DFT results

NiPd2O3 (R-3m)
functional: r²SCAN+U
calculated band gap: 0.00 eV